DFT results

SnPt3S4Se4 [P3m1], neutral Sn-on-Pt antisite (site 2 of 3), 36-atom cell, from the pure elements by r2SCAN+rVV10 (remark: doubtful: it includes the strain energy of another functional's geometry) -> formation energy -0.04 eV